Relaxed structures from a DFT study of Sn substituting for Al at the Σ3 (111)[1-10] symmetric tilt grain boundary in CsCl-type RuAl

They can include metastable forms and reference structures, such as a clean host or a free molecule. Learned potentials proposed many of the starting structures, and made any amorphous part.

A periodic cell (Al55Ru56Sn), relaxed in r2SCAN with the first 20 atoms held:
112
Lattice="8.4373 0 0 4.2186 7.3069 0 0 0 24.9677" pbc="T T T"
Al 4.219 1.218 0
Al 8.437 1.218 0
Al 6.328 4.871 0
Al 10.547 4.871 0
Ru 2.109 0 1.16
Ru 6.328 0 1.16
Ru 4.219 3.653 1.16
Ru 8.437 3.653 1.16
Al 2.109 2.436 1.958
Al 6.328 2.436 1.958
Al 4.219 6.089 1.958
Al 8.437 6.089 1.958
Al 2.109 2.436 23.01
Al 6.328 2.436 23.01
Al 4.219 6.089 23.01
Al 8.437 6.089 23.01
Ru 2.109 0 23.808
Ru 6.328 0 23.808
Ru 4.219 3.653 23.808
Ru 8.437 3.653 23.808
Ru 4.219 1.217 2.611
Ru 8.437 1.217 2.611
Ru 6.328 4.87 2.612
Ru 10.547 4.871 2.611
Al 4.219 3.652 3.742
Al 8.437 3.652 3.743
Al 6.328 7.305 3.743
Al 10.547 7.305 3.742
Ru 2.11 2.434 4.479
Ru 6.328 2.434 4.482
Ru 4.219 6.088 4.482
Ru 8.438 6.088 4.482
Al 4.219 1.217 5.343
Al 8.438 1.218 5.343
Al 6.328 4.871 5.346
Al 10.547 4.87 5.343
Ru 6.329 0 6.227
Ru 4.22 3.655 6.227
Ru 8.436 3.655 6.228
Ru 6.329 7.306 6.228
Al 2.11 2.437 7.095
Al 6.329 2.437 7.107
Al 4.22 6.091 7.107
Al 8.438 6.091 7.106
Ru 4.219 1.22 7.96
Ru 8.438 1.22 7.961
Ru 6.328 4.873 7.968
Ru 10.547 4.873 7.96
Al 2.11 0.001 8.72
Al 6.329 0.003 8.717
Al 4.22 3.656 8.718
Al 8.437 3.656 8.719
Ru 2.111 2.438 9.783
Ru 6.329 2.432 9.837
Ru 4.214 6.093 9.836
Ru 8.443 6.093 9.835
Al 4.22 1.217 10.48
Al 8.438 1.218 10.481
Al 6.329 4.874 10.493
Al 10.547 4.874 10.48
Ru 6.329 0.002 11.314
Ru 4.254 3.674 11.3
Ru 8.404 3.674 11.302
Ru 6.329 7.27 11.304
Sn 2.109 2.44 12.484
Al 6.328 2.434 12.485
Al 4.215 6.096 12.484
Al 8.442 6.096 12.483
Ru 6.327 0.001 13.654
Ru 4.252 3.674 13.664
Ru 8.402 3.674 13.666
Ru 6.328 7.27 13.667
Al 4.22 1.219 14.488
Al 8.435 1.218 14.488
Al 6.327 4.872 14.474
Al 10.547 4.873 14.487
Ru 6.328 2.432 15.133
Ru 4.213 6.093 15.132
Ru 8.441 6.093 15.131
Ru 2.108 2.437 15.185
Al 2.109 0.001 16.25
Al 4.219 3.656 16.248
Al 8.436 3.656 16.249
Al 6.328 0.002 16.251
Ru 4.218 1.22 17.008
Ru 8.437 1.22 17.008
Ru 6.328 4.873 17
Ru 10.546 4.873 17.007
Al 2.109 2.437 17.873
Al 6.327 2.437 17.862
Al 4.218 6.09 17.861
Al 8.437 6.09 17.861
Ru 6.327 0 18.741
Ru 4.22 3.655 18.74
Ru 8.436 3.654 18.74
Ru 6.328 7.306 18.741
Al 4.218 1.217 19.625
Al 8.437 1.217 19.625
Al 6.328 4.87 19.622
Al 10.546 4.87 19.625
Ru 2.109 2.434 20.488
Ru 6.328 2.434 20.486
Ru 4.218 6.087 20.486
Ru 8.437 6.088 20.486
Al 4.218 3.652 21.225
Al 8.437 3.652 21.225
Al 6.328 7.305 21.225
Al 10.546 7.305 21.226
Ru 4.219 1.217 22.357
Ru 8.437 1.217 22.357
Ru 6.328 4.87 22.356
Ru 10.547 4.871 22.357

A periodic cell (Al55Ru56Sn), relaxed in r2SCAN with the first 20 atoms held:
112
Lattice="8.4373 0 0 4.2186 7.3069 0 0 0 24.9677" pbc="T T T"
Al 4.219 1.218 0
Al 8.437 1.218 0
Al 6.328 4.871 0
Al 10.547 4.871 0
Ru 2.109 0 1.16
Ru 6.328 0 1.16
Ru 4.219 3.653 1.16
Ru 8.437 3.653 1.16
Al 2.109 2.436 1.958
Al 6.328 2.436 1.958
Al 4.219 6.089 1.958
Al 8.437 6.089 1.958
Al 2.109 2.436 23.01
Al 6.328 2.436 23.01
Al 4.219 6.089 23.01
Al 8.437 6.089 23.01
Ru 2.109 0 23.808
Ru 6.328 0 23.808
Ru 4.219 3.653 23.808
Ru 8.437 3.653 23.808
Ru 4.219 1.217 2.612
Ru 8.437 1.216 2.611
Ru 6.327 4.871 2.612
Ru 10.547 4.871 2.611
Al 4.219 3.651 3.747
Al 8.438 3.651 3.74
Al 6.329 7.305 3.747
Al 10.546 7.305 3.747
Ru 2.109 2.434 4.484
Ru 6.329 2.434 4.484
Ru 4.219 6.087 4.484
Ru 8.438 6.087 4.484
Al 8.438 1.214 5.35
Al 10.549 4.871 5.35
Al 4.219 1.217 5.351
Al 6.326 4.871 5.35
Ru 2.111 0.001 6.235
Ru 6.327 0.001 6.235
Ru 4.219 3.652 6.235
Ru 8.438 3.653 6.22
Al 2.111 2.436 7.108
Al 6.328 2.436 7.108
Al 4.219 6.09 7.107
Al 8.438 6.09 7.108
Ru 4.219 1.219 7.979
Ru 8.438 1.22 7.971
Ru 6.329 4.872 7.971
Ru 10.546 4.872 7.971
Al 4.219 3.68 8.731
Al 8.438 3.655 8.699
Al 6.308 7.297 8.731
Al 10.568 7.296 8.73
Ru 2.065 2.463 9.826
Ru 6.374 2.462 9.826
Ru 8.438 6.037 9.826
Ru 4.22 6.09 9.841
Al 8.438 1.208 10.515
Al 6.319 4.877 10.515
Al 10.557 4.877 10.515
Sn 4.219 1.217 10.642
Ru 8.438 3.655 11.295
Ru 4.22 3.702 11.359
Ru 6.285 7.283 11.359
Ru 10.591 7.284 11.359
Al 2.07 2.463 12.497
Al 6.368 2.464 12.498
Al 8.437 6.047 12.497
Al 4.218 6.091 12.5
Ru 8.437 3.656 13.637
Ru 4.218 3.662 13.684
Ru 6.318 7.304 13.684
Ru 10.554 7.304 13.683
Al 4.218 1.218 14.469
Al 8.436 1.232 14.46
Al 6.336 4.867 14.459
Al 10.537 4.868 14.459
Ru 2.114 2.435 15.12
Ru 6.322 2.435 15.12
Ru 4.218 6.092 15.114
Ru 8.436 6.096 15.121
Al 8.437 3.656 16.235
Al 2.109 0.003 16.259
Al 6.327 0.003 16.258
Al 4.218 3.656 16.259
Ru 4.218 1.22 16.995
Ru 8.437 1.221 16.988
Ru 6.328 4.873 16.988
Ru 10.546 4.874 16.988
Al 2.108 2.438 17.858
Al 6.329 2.438 17.858
Al 4.218 6.091 17.858
Al 8.437 6.09 17.858
Ru 2.109 0.001 18.739
Ru 6.327 0.001 18.739
Ru 4.218 3.654 18.739
Ru 8.437 3.654 18.731
Al 4.218 1.217 19.62
Al 8.437 1.218 19.616
Al 6.328 4.87 19.616
Al 10.545 4.87 19.616
Ru 2.109 2.435 20.484
Ru 6.328 2.435 20.484
Ru 4.218 6.088 20.483
Ru 8.437 6.088 20.484
Al 4.218 3.652 21.224
Al 8.437 3.652 21.22
Al 6.327 7.305 21.224
Al 10.547 7.305 21.224
Ru 4.218 1.217 22.357
Ru 8.437 1.217 22.356
Ru 6.328 4.87 22.356
Ru 10.546 4.871 22.356

A slab (Al55Ru56Sn, net moment 5.7 μB), relaxed in r2SCAN with the first 20 atoms held:
112
Lattice="8.4373 0 0 4.2186 7.3069 0 0 0 36.33" pbc="T T F"
Al 2.105 2.441 15.773
Al 6.323 2.441 15.773
Al 4.214 6.095 15.773
Al 8.433 6.095 15.773
Ru 2.105 0.006 16.574
Ru 6.323 0.006 16.574
Ru 4.214 3.659 16.574
Ru 8.433 3.659 16.574
Al 4.214 1.224 17.731
Al 8.433 1.224 17.731
Al 6.323 4.877 17.731
Al 10.542 4.877 17.731
Ru 2.105 0.006 18.892
Ru 6.323 0.006 18.892
Ru 4.214 3.659 18.892
Ru 8.433 3.659 18.892
Al 2.105 2.441 19.678
Al 6.323 2.441 19.678
Al 4.214 6.095 19.678
Al 8.433 6.095 19.678
Sn 2.099 2.44 5.346
Ru 4.239 3.674 6.411
Ru 8.404 3.681 6.42
Ru 6.326 7.278 6.42
Ru 6.322 0.005 6.566
Al 4.139 1.271 7.245
Al 8.508 1.267 7.246
Al 10.546 4.79 7.247
Al 6.315 4.874 7.232
Ru 6.324 2.382 7.892
Ru 4.163 6.127 7.894
Ru 8.481 6.123 7.883
Ru 2.103 2.442 8.099
Al 2.104 0.002 8.931
Al 4.218 3.663 8.927
Al 8.428 3.662 8.931
Al 6.322 0.006 9.023
Ru 6.323 4.878 9.746
Ru 4.215 1.224 9.783
Ru 8.43 1.224 9.784
Ru 10.541 4.88 9.783
Al 6.322 2.448 10.603
Al 4.218 6.092 10.603
Al 8.427 6.093 10.602
Al 2.104 2.442 10.669
Ru 6.323 0.006 11.5
Ru 4.22 3.663 11.471
Ru 8.425 3.664 11.472
Ru 6.323 7.305 11.472
Al 4.208 1.228 12.392
Al 8.438 1.227 12.392
Al 6.323 4.878 12.377
Al 10.542 4.871 12.392
Ru 6.323 2.441 13.239
Ru 4.213 6.096 13.239
Ru 8.433 6.096 13.239
Ru 2.104 2.442 13.253
Al 2.104 0.003 13.975
Al 6.323 0.006 13.99
Al 4.217 3.661 13.975
Al 8.429 3.661 13.975
Ru 4.213 1.224 15.11
Ru 8.433 1.225 15.111
Ru 6.323 4.878 15.108
Ru 10.542 4.877 15.111
Ru 6.324 4.878 20.349
Ru 4.212 1.226 20.358
Ru 8.435 1.226 20.358
Ru 10.542 4.875 20.358
Al 2.105 0.009 21.484
Al 6.323 0.006 21.479
Al 4.211 3.658 21.485
Al 8.436 3.658 21.485
Ru 2.105 2.442 22.229
Ru 6.323 2.442 22.211
Ru 4.214 6.096 22.211
Ru 8.433 6.096 22.211
Al 4.215 1.224 23.078
Al 8.431 1.224 23.078
Al 6.323 4.878 23.051
Al 10.542 4.879 23.078
Ru 2.105 0.011 23.986
Ru 6.323 0.006 23.975
Ru 4.211 3.658 23.986
Ru 8.436 3.658 23.986
Al 6.323 2.431 24.799
Al 4.205 6.101 24.799
Al 8.442 6.101 24.799
Al 2.105 2.442 24.885
Ru 6.323 4.878 25.647
Ru 4.21 1.226 25.69
Ru 8.437 1.226 25.69
Ru 10.542 4.874 25.69
Al 2.105 0.024 26.564
Al 6.323 0.007 26.558
Al 4.199 3.651 26.565
Al 8.448 3.651 26.565
Ru 6.323 2.454 27.362
Ru 4.224 6.089 27.361
Ru 8.423 6.089 27.361
Ru 2.105 2.441 27.569
Al 4.226 1.218 28.241
Al 8.421 1.218 28.241
Al 6.323 4.879 28.202
Al 10.542 4.89 28.242
Ru 4.256 3.683 29.122
Ru 8.391 3.683 29.122
Ru 6.323 7.267 29.121
Ru 6.323 0.006 29.158
Al 6.323 2.423 29.819
Al 4.2 6.103 29.818
Al 8.447 6.103 29.818

A slab (Al55Ru56Sn, net moment 9 μB), relaxed in r2SCAN with the first 20 atoms held:
112
Lattice="8.4373 0 0 4.2186 7.3069 0 0 0 36.33" pbc="T T F"
Al 2.105 2.441 15.773
Al 6.323 2.441 15.773
Al 4.214 6.095 15.773
Al 8.433 6.095 15.773
Ru 2.105 0.006 16.574
Ru 6.323 0.006 16.574
Ru 4.214 3.659 16.574
Ru 8.433 3.659 16.574
Al 4.214 1.224 17.731
Al 8.433 1.224 17.731
Al 6.323 4.877 17.731
Al 10.542 4.877 17.731
Ru 2.105 0.006 18.892
Ru 6.323 0.006 18.892
Ru 4.214 3.659 18.892
Ru 8.433 3.659 18.892
Al 2.105 2.441 19.678
Al 6.323 2.441 19.678
Al 4.214 6.095 19.678
Al 8.433 6.095 19.678
Ru 4.049 3.621 6.49
Ru 8.267 3.621 6.49
Ru 6.489 7.274 6.49
Ru 10.708 7.274 6.49
Al 4.371 1.216 7.216
Al 8.589 1.216 7.217
Al 6.168 4.87 7.216
Al 10.386 4.869 7.216
Ru 2.21 2.453 7.918
Ru 6.428 2.453 7.918
Ru 4.109 6.106 7.918
Ru 8.328 6.106 7.918
Al 2.059 0.011 8.976
Al 6.278 0.011 8.976
Al 4.26 3.664 8.976
Al 8.478 3.664 8.976
Ru 4.206 1.227 9.762
Ru 8.425 1.226 9.763
Ru 6.331 4.88 9.763
Ru 10.55 4.88 9.762
Al 2.102 2.443 10.619
Al 6.321 2.443 10.618
Al 4.216 6.097 10.619
Al 8.435 6.097 10.619
Ru 2.103 0.005 11.483
Ru 6.322 0.005 11.483
Ru 4.215 3.659 11.483
Ru 8.434 3.659 11.483
Al 4.215 1.224 12.383
Al 8.434 1.224 12.383
Al 6.322 4.878 12.384
Al 10.541 4.877 12.383
Ru 2.107 2.442 13.242
Ru 6.325 2.442 13.242
Ru 4.212 6.095 13.242
Ru 8.43 6.095 13.242
Al 2.103 0.006 13.98
Al 6.322 0.006 13.98
Al 4.215 3.659 13.98
Al 8.434 3.66 13.98
Ru 4.213 1.224 15.11
Ru 8.432 1.224 15.11
Ru 6.324 4.878 15.111
Ru 10.543 4.877 15.11
Ru 6.324 4.877 20.349
Ru 4.212 1.225 20.356
Ru 8.435 1.225 20.356
Ru 10.542 4.875 20.356
Al 2.105 0.007 21.486
Al 6.324 0.006 21.475
Al 4.213 3.659 21.485
Al 8.434 3.659 21.485
Ru 2.105 2.442 22.224
Ru 6.324 2.443 22.211
Ru 4.215 6.096 22.212
Ru 8.433 6.096 22.212
Al 4.214 1.225 23.08
Al 8.434 1.225 23.079
Al 6.324 4.878 23.066
Al 10.542 4.878 23.08
Ru 2.105 0.008 23.988
Ru 6.324 0.007 23.964
Ru 4.214 3.66 23.987
Ru 8.434 3.66 23.987
Al 2.105 2.442 24.847
Al 6.324 2.433 24.803
Al 4.205 6.101 24.802
Al 8.443 6.101 24.802
Ru 4.206 1.228 25.694
Ru 8.442 1.228 25.694
Ru 6.324 4.879 25.663
Ru 10.543 4.867 25.695
Al 6.324 0.006 26.521
Al 2.105 0.019 26.583
Al 4.204 3.653 26.58
Al 8.444 3.653 26.58
Ru 6.324 2.442 27.368
Ru 4.215 6.095 27.369
Ru 8.433 6.095 27.369
Ru 2.105 2.442 27.49
Al 6.324 4.879 28.188
Al 4.208 1.227 28.256
Al 8.44 1.228 28.257
Al 10.543 4.87 28.258
Ru 6.324 0.006 29.075
Ru 4.282 3.697 29.177
Ru 8.366 3.697 29.177
Ru 6.324 7.238 29.18
Al 6.324 2.365 29.856
Al 4.149 6.13 29.857
Al 8.498 6.13 29.857
Sn 2.105 2.445 30.232

A slab (Al55Ru56Sn, net moment 8.2 μB), relaxed in r2SCAN with the first 20 atoms held:
112
Lattice="8.4373 0 0 4.2186 7.3069 0 0 0 36.33" pbc="T T F"
Al 2.105 2.441 15.773
Al 6.323 2.441 15.773
Al 4.214 6.095 15.773
Al 8.433 6.095 15.773
Ru 2.105 0.006 16.574
Ru 6.323 0.006 16.574
Ru 4.214 3.659 16.574
Ru 8.433 3.659 16.574
Al 4.214 1.224 17.731
Al 8.433 1.224 17.731
Al 6.323 4.877 17.731
Al 10.542 4.877 17.731
Ru 2.105 0.006 18.892
Ru 6.323 0.006 18.892
Ru 4.214 3.659 18.892
Ru 8.433 3.659 18.892
Al 2.105 2.441 19.678
Al 6.323 2.441 19.678
Al 4.214 6.095 19.678
Al 8.433 6.095 19.678
Ru 8.293 3.576 6.469
Ru 4.16 3.957 6.468
Ru 10.768 7.118 6.472
Ru 6.229 7.253 6.467
Sn 4.301 1.279 6.776
Al 10.374 4.779 7.24
Al 8.471 1.215 7.278
Al 6.337 4.909 7.28
Ru 6.393 2.479 7.937
Ru 2.122 2.412 7.956
Ru 4.155 6.061 7.953
Ru 8.415 6.128 7.953
Al 6.308 0.024 8.963
Al 4.221 3.637 8.96
Al 8.461 3.678 8.978
Al 6.305 7.304 8.966
Ru 4.214 1.224 9.698
Ru 8.428 1.224 9.791
Ru 6.32 4.875 9.791
Ru 10.552 4.884 9.778
Al 2.112 2.44 10.612
Al 6.314 2.437 10.615
Al 4.215 6.097 10.648
Al 8.435 6.103 10.611
Ru 2.107 0.007 11.483
Ru 6.32 0.009 11.483
Ru 4.215 3.656 11.482
Ru 8.434 3.661 11.485
Al 4.214 1.224 12.355
Al 8.434 1.224 12.396
Al 6.324 4.878 12.397
Al 10.542 4.877 12.387
Ru 2.107 2.441 13.238
Ru 6.322 2.441 13.239
Ru 4.212 6.095 13.247
Ru 8.433 6.098 13.238
Al 2.107 0.007 13.98
Al 6.32 0.008 13.98
Al 4.214 3.656 13.98
Al 8.434 3.66 13.98
Ru 4.213 1.224 15.106
Ru 8.433 1.225 15.11
Ru 6.324 4.878 15.111
Ru 10.542 4.878 15.11
Ru 4.214 1.224 20.355
Ru 8.433 1.224 20.355
Ru 6.324 4.877 20.354
Ru 10.542 4.877 20.355
Al 2.105 0.005 21.484
Al 6.323 0.005 21.483
Al 4.214 3.658 21.484
Al 8.433 3.658 21.484
Ru 2.105 2.441 22.214
Ru 6.323 2.441 22.214
Ru 4.214 6.094 22.214
Ru 8.433 6.095 22.214
Al 4.214 1.223 23.081
Al 8.433 1.223 23.08
Al 6.323 4.877 23.08
Al 10.542 4.877 23.08
Ru 2.105 0.005 23.98
Ru 6.323 0.005 23.98
Ru 4.214 3.659 23.98
Ru 8.433 3.659 23.98
Al 2.105 2.441 24.809
Al 6.323 2.441 24.809
Al 4.214 6.094 24.809
Al 8.433 6.094 24.809
Ru 4.214 1.222 25.696
Ru 8.433 1.222 25.696
Ru 6.323 4.875 25.696
Ru 10.542 4.875 25.696
Al 2.105 0.004 26.571
Al 6.323 0.004 26.571
Al 4.214 3.658 26.571
Al 8.433 3.658 26.571
Ru 2.105 2.439 27.387
Ru 6.323 2.439 27.387
Ru 4.214 6.093 27.387
Ru 8.433 6.093 27.387
Al 4.214 1.222 28.251
Al 8.433 1.222 28.25
Al 6.323 4.875 28.251
Al 10.542 4.875 28.251
Ru 2.105 0.004 29.178
Ru 6.323 0.004 29.178
Ru 4.214 3.657 29.177
Ru 8.433 3.657 29.178
Al 2.105 2.438 29.837
Al 6.323 2.438 29.837
Al 4.214 6.091 29.837
Al 8.433 6.091 29.837
